Simulation summary

Calculations on Tb₂O₂S in #139 with SevenNet-l3i5 (machine-learned potential) (remark: without LO-TO splitting) yield a highest zone-center phonon of 543 cm⁻¹.

Calculations on TiCo₇ in #187 with PET-OMat-S (machine-learned potential) (remark: without LO-TO splitting) yield a highest zone-center phonon of 288 cm⁻¹.

With DFT-LDA, we obtain for Ag₂IrCl₆ in #148 (remark: without LO-TO splitting) a highest zone-center phonon of 339 cm⁻¹.

With DFT (PBEsol), we obtain for InPS₂ in #166 (remark: without LO-TO splitting) a highest zone-center phonon of 299 cm⁻¹.

With PET-OMAD-S (machine-learned potential), we obtain for CaAu₄In₂ in #139 (remark: without LO-TO splitting) a highest zone-center phonon of 219 cm⁻¹.

Calculations on PdCo₇Ge₄ in #164 with MACE-MPA-0 (machine-learned potential) (remark: without LO-TO splitting) yield a highest zone-center phonon of 257 cm⁻¹.

With MACE-MPA-0 (machine-learned potential), we obtain for La₄AsP₂Se in #10 (remark: without LO-TO splitting) a highest zone-center phonon of 240 cm⁻¹.

With DFT (PBEsol), we obtain for Nb4Ga3 in P6/mmm (remark: without LO-TO splitting) a highest zone-center phonon of 302 cm⁻¹.

Calculations on CdPb₃Se₂Te₂ in #160 with PET-MAD-S 1.6 (machine-learned potential) (remark: without LO-TO splitting) yield a highest zone-center phonon of 146 cm⁻¹.

With MACE-MPA-0 (machine-learned potential), we obtain for Nb₂Fe₃Pt₃ in #47 (remark: without LO-TO splitting) a highest zone-center phonon of 235 cm⁻¹.

Calculations on Zr₆RuGa₂ in #189 with SevenNet-l3i5 (machine-learned potential) (remark: without LO-TO splitting) yield a highest zone-center phonon of 183 cm⁻¹.

With PET-OMat-S (machine-learned potential), we obtain for FePdNi3 in Cmcm (remark: without LO-TO splitting) a highest zone-center phonon of 261 cm⁻¹.

Calculations on Li₂HfF₆ in #162 with DFT (PBEsol) (remark: without LO-TO splitting) yield a highest zone-center phonon of 580 cm⁻¹.

With DFT (PBEsol), we obtain for BaPdGa in P21/c (remark: without LO-TO splitting) a highest zone-center phonon of 240 cm⁻¹.

Calculations on MnCoTiSi₂ in #119 with DFT (r2SCAN) (remark: doubtful; without LO-TO splitting) yield a highest zone-center phonon of 535 cm⁻¹.

Calculations on ScCu₅ in #216 with hybrid DFT (HSE06) (remark: without LO-TO splitting) yield a highest zone-center phonon of 326 cm⁻¹.

With PET-OMat-S (machine-learned potential), we obtain for Zr₃Pt₄Sb₄ in #121 (remark: without LO-TO splitting) a highest zone-center phonon of 221 cm⁻¹.

Calculations on Co₅CuAl₄ in #123 with DFT (PBEsol) (remark: without LO-TO splitting) yield a highest zone-center phonon of 415 cm⁻¹.

Calculations on Al₅P₂AsSb₂ in #119 with DFT (PBEsol) (remark: without LO-TO splitting) yield a highest zone-center phonon of 413 cm⁻¹.

Calculations on Zn₅CuSiO₈ in #71 with SevenNet-0 (machine-learned potential) (remark: without LO-TO splitting) yield a highest zone-center phonon of 587 cm⁻¹.

Calculations on Cs₂LaRuO₆ in #225 with DFT (PBEsol) (remark: without LO-TO splitting) yield a highest zone-center phonon of 744 cm⁻¹.

With MACE-MPA-0 (machine-learned potential), we obtain for Ta₃Bi₄ in #139 (remark: without LO-TO splitting) a highest zone-center phonon of 103 cm⁻¹.

With HSE06+D3, we obtain for AsCl3 in R-3 (at 4 GPa) (remark: without LO-TO splitting) a highest zone-center phonon of 406 cm⁻¹.

Calculations on Sr₂IrH₅ in #107 with DFT (PBEsol) (remark: without LO-TO splitting) yield a highest zone-center phonon of 1950 cm⁻¹.

Calculations on Ge₂SeTe in #11 with rev-vdW-DF2 (remark: without LO-TO splitting) yield a highest zone-center phonon of 176 cm⁻¹.

With PET-MAD-S 1.6 (machine-learned potential), we obtain for Au₃AlSbP in #11 (remark: without LO-TO splitting) a highest zone-center phonon of 284 cm⁻¹.

Calculations on RuPd₅ in #12 with MACE-MPA-0 (machine-learned potential) (remark: without LO-TO splitting) yield a highest zone-center phonon of 192 cm⁻¹.

With PET-OMAD-S (machine-learned potential), we obtain for TiZr₃S₆Se₂ in #166 (remark: without LO-TO splitting) a highest zone-center phonon of 336 cm⁻¹.

Calculations on Ru3Co5 in Pmm2 with MACE-MPA-0 (machine-learned potential) (remark: without LO-TO splitting) yield a highest zone-center phonon of 236 cm⁻¹.

With hybrid DFT (HSE06), we obtain for ZrInAl₂ in #123 (remark: without LO-TO splitting) a highest zone-center phonon of 293 cm⁻¹.

Calculations on ScHf2NbC4 in P2/m with PET-OMAD-S (machine-learned potential) (remark: without LO-TO splitting) yield a highest zone-center phonon of 676 cm⁻¹.

With DFT (PBEsol), we obtain for ScMnBr₅ in #15 (remark: without LO-TO splitting) a highest zone-center phonon of 258 cm⁻¹.